DFT results

splitting of cyclo[CH(O)CH2CH2CHCHCH2CH2CH] into cycloocta-1,5-diene and atomic oxygen on rhodium (211) (all species adsorbed), cod: 1,5-cyclooctadiene; rev-vdW-DF2 (remark: not checked against measurements); reaction energy (each species adsorbed separately): -0.75 eV